FeIn(AsO₄)₂ (space group I4̄m2, tetragonal) (absolute temperature 300 K) was studied in r²SCAN+U, where its phononic part of the thermal conductivity equals 3.4 W/m-K, its lattice contribution to thermal conductivity in the isotopically pure limit equals 3.4 W/m-K, its κ_ph with boundary scattering for 100 nm grains equals 2.9 W/m-K, its lattice contribution to the thermal diffusivity equals 1.3 mm²/s, its heat capacity at constant volume (C_v) equals 2.67 MJ/(m³ K) and its anharmonic phonon linewidth as a percentage of phonon frequency (weighted by heat capacity) equals 3.6. CdSiN2 (space group Pna21) (at 300 K) was studied in r²SCAN, where its median mean free path of heat carriers equals 420 nm, its thermal-conductivity-weighted median phonon group velocity equals 3.7 km/s and its median relaxation time of heat-carrying phonons equals 100 ps.